DFT results

With DFT-PBEsol, we obtain for Pb3S2Se (P31m) a theoretical density of 6.495 g/cm³, an avg. NN distance r_NN of 2.870 angstrom, a unit-cell parameter a of 8.669 angstrom, a cell parameter along the c axis of 6.008 angstrom and a mean distance d_avg of the 4 nearest atoms from the Pb site of 2.912 angstrom.